{"formula": "Pt2NiCuAl2", "sg": "R3m", "case": "neutral Cu vacancy, 24-atom cell", "xc": "PBEsol+DMFT", "max. long-lived d moment (PM state) [μ_B]": 0.300, "largest unscreened (instantaneous) d-shell local moment [μ_B]": 1.034}
{"formula": "HfMoFe4", "sg": "No. 216", "xc": "PBEsol+DMFT", "max. long-lived d moment (PM state) [μ_B]": 0.643, "largest unscreened (instantaneous) d-shell local moment [μ_B]": 1.917}